DFT results

formula & space group & case & theory & remark & result \\
\hline
MgPt3O6 & Cmmm & Li substituting for Mg, 1 in 4 & r2SCAN & - & lattice constant a 7.130 Å; lattice constant b 9.972 Å; lattice constant c 3.143 Å; mean distance from the doped site to its 8 nearest neighbours 2.327 Å; change in volume per atom -0.282 % \\
hexagonal Ni6MgAs4 & P-6m2 & - & r2SCAN & - & volume 13.3 Å³ per atom \\
quadruple perovskite CaCu3Mn4O12 & Im-3 & Bi substituting for Mn, 1 in 8 & WC & - & net spin moment of the cell 15.97 μB; largest spin moment on one atom 2.568 μB \\
tetragonal Rh2HoB2C & I4/mmm & (100) surface, 3.7 Å thick & PBEsol & not the ground state; doubtful & density of states within about 0.2 eV of the Fermi level 1.008 states/eV per atom \\